Calculated properties

WTaTe₄ (P-6m2), antimony replacing tungsten (Sb_W), 1 out of 4 / PET-MAD-S 1.6 (machine-learned potential) (remark: doubtful: it includes the strain energy of another functional's geometry) / energy of substitution 2.1 eV
Zn2SeTe (P3m1), Cd substituting for Zn (next to 3 Se and 1 Te), 1 in 18 / PBEsol / energy of substitution 0.0 eV
AlOs₂Ta (Fm-3m), zinc replacing aluminum (Zn_Al), 1 out of 8 / PBEsol / energy of substitution 1.5 eV
C40 CrSi₂ (P6₂22), rhenium replacing chromium (Re_Cr), 1 out of 9 / SevenNet-l3i5 (machine-learned potential) / energy of substitution 0.4 eV
antifluorite PbMg₂, copper replacing magnesium (Cu_Mg), 1 out of 16 / r2SCAN (remark: doubtful) / energy of substitution 1.2 eV
Ti₂Ni (Fm-3m), manganese replacing nickel (Mn_Ni), 1 out of 8 / PBEsol / energy of substitution 0.1 eV
cubic GaN, indium replacing gallium (In_Ga), 1 out of 16 / PBE / energy of substitution 1.5 eV
Sn₂Si₃C₅ (R3m), bismuth replacing silicon (Bi_Si) (site 2 of 3), 1 out of 9 / PBE (remark: doubtful: it includes the strain energy of another functional's geometry) / energy of substitution 3.7 eV
SiGe₁₁ (P3m1), thallium replacing silicon (Tl_Si), 1 out of 4 / SevenNet-l3i5 (machine-learned potential) / energy of substitution 0.7 eV
Ta6C2N (P312), Se substituting for C (site 1 of 2), 1 in 6 / PBE (remark: doubtful: it includes the strain energy of another functional's geometry) / energy of substitution 4.5 eV
MoSeTe (P-6m2), bismuth replacing tellurium (Bi_Te), 1 out of 8 / rev-vdW-DF2 / energy of substitution 1.3 eV
Hg3S2Te (P3m1), In substituting for Hg (next to 3 S and 1 Te), 1 in 12 / r²SCAN+rVV10 / energy of substitution -0.7 eV
Si₂GeSn (P-4m2), bismuth replacing tin (Bi_Sn), doped at 1 in 8, biaxially strained by +2% in the (001) plane / PBEsol / energy of substitution 1.0 eV
GaB₂N₃ (Imm2), oxygen replacing nitrogen (O_N) (3-fold site), 1 out of 15 / LDA (remark: doubtful: it includes the strain energy of another functional's geometry) / energy of substitution 0.3 eV
WSTe (P3m1), phosphorus replacing tellurium (P_Te) (site 1 of 4), 1 out of 12 / r²SCAN+D3(BJ) / energy of substitution 0.1 eV
ZrHfO₄ (P-4m2), nitrogen replacing oxygen (N_O) (next to 2 Hf), 1 out of 16 / optB88-vdW (remark: doubtful: it includes the strain energy of another functional's geometry) / energy of substitution 5.3 eV